DFT-PBE predicts that Nb₅C₂N₃ (space group Immm, #71) (-1.2% (001) biaxial strain) has a distance from N to its farthest first-shell neighbor of 2.279 Å and an out-of-plane strain ε_⊥ for the (001) orientation of 1.103 %. PBE+D3(BJ) gives AlB₅N₆ (space group Amm2, #38) (at 1.5 GPa) a distance from N to its farthest first-shell neighbor of 1.536 Å and a ΔV/V of -4.173 %. DFT-PBEsol gives Sc₄AlGaN₆ (space group C2/m, #12) (+1.6% (001) biaxial strain) a distance from N to its farthest first-shell neighbor of 2.337 Å and an out-of-plane strain ε_⊥ for the (001) orientation of -0.692 %. DFT-PBEsol predicts that Sc₇AlN₈ (space group C2/m, #12) (uniaxially strained by +1% along [010]) has a distance from N to its farthest first-shell neighbor of 2.278 Å and a mean strain normal to the load axis of -0.191 %. PBE+D3(BJ) gives AlB₃N₃P (space group Pmm2, #25) (at 1.5 GPa) a distance from N to its farthest first-shell neighbor of 1.563 Å and a ΔV/V of -4.152 %. DFT-PBE predicts that GaIn₂BN₄ (space group Cm, #8) (at 6 GPa) has a distance from N to its farthest first-shell neighbor of 2.119 Å and a ΔV/V of -4.064 %. PBE+D3(BJ) predicts that Ti₂N₂ClBr (space group Pmm2, #25) (+1.5% (001) biaxial strain) has a distance from N to its farthest first-shell neighbor of 2.027 Å and an out-of-plane strain ε_⊥ for the (001) orientation of -1.220 %. rev-vdW-DF2 gives AlP₂N₃ (space group C2/m, #12) (-0.5% (001) biaxial strain) a distance from N to its farthest first-shell neighbor of 1.890 Å and an out-of-plane strain ε_⊥ for the (001) orientation of 0.513 %. DFT-PBEsol gives Sc₆GaN₇ (space group Immm, #71) (+0.5% (100) biaxial strain) a distance from N to its farthest first-shell neighbor of 2.245 Å and an out-of-plane strain ε_⊥ for the (100) orientation of -0.229 %. DFT-r2SCAN gives Sc₃Al₂N₅ (space group C2/m, #12) (-3% (100) biaxial strain) a distance from N to its farthest first-shell neighbor of 2.285 Å and an out-of-plane strain ε_⊥ for the (100) orientation of 1.598 %. DFT-PBEsol predicts that Zn₃Al₂Ge₃N₈ (space group Cmm2, #35) (at 5 GPa) has a distance from N to its farthest first-shell neighbor of 2.149 Å and a ΔV/V of -2.699 %. DFT-PBE gives Ta₃Mo₂CrN₆ (space group C2/m, #12) (-2.25% (001) biaxial strain) a distance from N to its farthest first-shell neighbor of 2.256 Å and an out-of-plane strain ε_⊥ for the (001) orientation of 1.127 %.